Calculated properties

ZnSiN$_2$ [P2$_1$/c, monoclinic], -1.5% biaxial strain in the (001) plane, other dimensions held by DFT (LDA) → average electron effective mass 0.40 mₑ